Simulation summary

At the WC level, RuNiPt2 (P4/mmm) shows a density of states within about 0.2 eV of the Fermi energy of 1.552 states/eV per atom and a ⟨vF⟩ of 2.955 10⁵ m/s.
According to PBEsol, a nanosheet of IrMoS4 has a density of states within about 0.2 eV of the Fermi energy of 0.374 states/eV per atom, a spin polarization near the Fermi level of 48.98 % and a maximum site-projected spin moment of 0.745 μ_B.